DFT results

Within HSE06, interstitial H near the a-ZrO2/a-Al2O3 interface (1.9 Å into the amorphous ZrO2 from interface 2, bonded to 1 O at charge +1, bonded to 2 Zr at charge -1) (remark: one site in one model; a metastable level; the glass itself may hold the carrier; the H stays a proton, with its electrons on the stack's own atoms; this method missed its lab check; includes rebonding) is found to have an E − EV of amorphous ZrO2 for the vertical +1 → 0 transition of 5.21 eV, a structural relaxation energy after vertical charging, q = +1 to q = 0 of 0.84 eV, an E − EV of amorphous ZrO2 for the vertical 0 → +1 transition of 3.42 eV, a structural relaxation energy after vertical charging, q = 0 to q = +1 of 0.95 eV and a mass-weighted atomic displacement on charge capture or emission, ΔQ (+1/0) of 5.8 amu^½ Å.